{"formula": "ZnCaAsN", "sg": "P4/nmm", "xc": "LDA", "D(E) averaged from about 0.2 eV below to about 0.2 eV above EF [states/eV per atom]": 0.242}
{"formula": "NbHfZr2Se8", "sg": "C2/m", "case": "-1% biaxial strain parallel to (100)", "xc": "r2SCAN+rVV10", "remark": "without LO-TO splitting", "highest phonon wavenumber at q = 0 (without LO–TO splitting) [cm^-1]": 266}
{"formula": "GaAuCaBa", "sg": "R3m", "xc": "PET-OMAD-S (machine-learned potential)", "bulk modulus B [GPa]": 27}
{"formula": "Ta5MoN6", "sg": "P-62m", "xc": "PET-OMat-S (machine-learned potential)", "VRH shear modulus G [GPa]": 208.0, "polycrystalline Young's modulus (Hill) [GPa]": 519.4, "C11 [GPa]": 627.9, "C12 [GPa]": 197.8, "C13 [GPa]": 183.1, "C33 [GPa]": 721.8}
{"formula": "CuZr4Mg", "sg": "P4/mmm", "xc": "r2SCAN", "E_form [eV/atom]": -0.1}
{"formula": "LuInTa2O8", "sg": "Cm", "xc": "r2SCAN+D3(BJ)-ATM", "one-third of the trace of the high-frequency dielectric tensor": 3.888, "static refractive index n(0) averaged over directions": 1.972}
{"formula": "LaBrI2", "sg": "P2_1/m", "xc": "PET-OMat-S (machine-learned potential)", "lowest ω_opt(Γ) (< 0 if imaginary) [cm^-1]": 49.64}
{"formula": "TaTi2YO8", "sg": "I-4m2", "xc": "PBEsol", "lowest ω_opt(Γ) (< 0 if imaginary) [cm^-1]": 100.0, "one-third of the trace of the high-frequency dielectric tensor": 5.216, "static refractive index n(0) averaged over directions": 2.284, "linear birefringence (e-ray index minus o-ray index)": 0.220}
{"formula": "Ta2NiAl3", "sg": "P63/mmc", "case": "at 10 GPa", "xc": "HSE06", "D(E) averaged from about 0.4 eV below to about 0.4 eV above EF [states/eV per atom]": 0.275}
{"formula": "half-Heusler RhScTe", "case": "+2.25% biaxial strain parallel to (001)", "xc": "rev-vdW-DF2", "remark": "doubtful: the gap is so narrow that the bands may be crossed or inverted", "computed band gap Eg [eV]": 0.1}
{"formula": "PbHgCl6", "sg": "R-3", "xc": "PET-MAD-S 1.6+D3(BJ) (machine-learned potential)", "lowest ω_opt(Γ) (< 0 if imaginary) [cm^-1]": 41.63}
{"formula": "CuRuY", "sg": "Imma", "case": "-2% biaxial strain parallel to (001)", "xc": "r2SCAN", "unit-cell parameter a [Å]": 4.980, "unit-cell edge length b [Å]": 5.048, "lattice parameter c [Å]": 7.970, "calculated density [g cm⁻³]": 8.404, "mean distance to the closest neighbouring atom [Å]": 2.661, "smallest first-neighbour distance of ruthenium [Å]": 2.524}
{"formula": "CoBa3N2O", "sg": "P4/mmm", "xc": "PBEsol+SOC", "D(E) averaged from about 0.2 eV below to about 0.2 eV above EF [states/eV per atom]": 0.574, "largest atomic spin magnetic moment [μB]": 1.321, "maximum on-site orbital magnetic moment (absolute value) [μB]": 0.116}
{"formula": "gadolinium scandate (GdScO3)", "sg": "Pnma", "xc": "HSE06", "lowest ω_opt(Γ) (< 0 if imaginary) [cm^-1]": 84.70}
{"formula": "MnGe4", "sg": "Im-3m", "xc": "LDA", "total magnetic moment per atom [μB/atom]": 0.5}
{"formula": "MgYScHfO6", "sg": "R3", "xc": "r2SCAN+rVV10", "computed direct band gap [eV]": 5.184}
{"formula": "RuLaCa2O6", "sg": "P-1", "case": "using the Ba2LaRuO6 cell parameters", "xc": "B3PW91", "remark": "doubtful: the cells may differ in a second way, such as a distortion that only some of them made, so their differences needn't come from the stated change", "computed band gap Eg [eV]": 2.7}
{"formula": "PbSn3Cs4Sb4", "sg": "P3m1", "case": "-1.6% biaxial strain parallel to (10-10)", "xc": "HSE06", "lowest ω_opt(Γ) (< 0 if imaginary) [cm^-1]": 32.97}
{"formula": "Cu3RbSSe", "sg": "P3m1", "xc": "r2SCAN", "lowest ω_opt(Γ) (< 0 if imaginary) [cm^-1]": 67.71}
{"formula": "LaTiPt2Zn", "sg": "I-4m2", "case": "+2.25% biaxial strain in the (100) plane, other dimensions held", "xc": "PBEsol", "lowest ω_opt(Γ) (< 0 if imaginary) [cm^-1]": 72.52}
{"formula": "Rh2Y2Mg", "sg": "Immm", "case": "P = 1.5 GPa", "xc": "rMS-RPBEl", "D(E) averaged from about 0.2 eV below to about 0.2 eV above EF [states/eV per atom]": 0.515}
{"formula": "CdBe2Se3", "sg": "Cc", "xc": "HISS", "transverse sound velocity vt of the polycrystalline aggregate [km s⁻¹]": 2.769, "θD from elastic constants [K]": 337.0}
{"formula": "AlTi2", "sg": "P6_3/mmc", "xc": "HSE06", "E_form [eV/atom]": -0.3}
{"formula": "TlNiCoMn", "sg": "F-43m", "xc": "HSE06", "mean atomic volume [Å^3/atom]": 15}
{"formula": "RuNb2", "sg": "I4/mcm", "xc": "HISS", "remark": "without LO-TO splitting", "highest phonon wavenumber at q = 0 (without LO–TO splitting) [cm^-1]": 307}
{"formula": "NiCoIr10", "sg": "I4/mmm", "xc": "r2SCAN", "mean atomic volume [Å^3/atom]": 14}
{"formula": "B1 magnesium selenide", "xc": "r2SCAN", "orientation-averaged phonon thermal conductivity at 300 K [W m-1 K-1]": 11.62, "average κL at 300 K (isotopically pure) [W m-1 K-1]": 12.01}
{"formula": "SnSiO4", "sg": "Cmmm", "case": "-4.5% biaxial strain in the (001) plane, other dimensions held", "xc": "TASK", "computed direct band gap [eV]": 5.413}
{"formula": "Ga2LuGe2", "sg": "I4/mmm", "case": "using the LaGa2Ge2 cell parameters", "xc": "BEEF-vdW", "computed band gap Eg [eV]": 0.0}
{"formula": "InGaN2", "sg": "I-42d", "case": "+1% biaxial strain in the (001) plane", "xc": "PBEsol", "mean atomic volume [Å^3/atom]": 13}
{"formula": "Ni10SnSi", "sg": "C2/m", "xc": "r2SCAN+SOC", "D(E) averaged from about 0.4 eV below to about 0.4 eV above EF [states/eV per atom]": 0.900, "largest atomic spin magnetic moment [μB]": 0.445, "maximum on-site orbital magnetic moment (absolute value) [μB]": 0.027}
{"formula": "AlInCdSe4", "sg": "I-4", "xc": "RS-DDH", "computed band gap Eg [eV]": 2.5}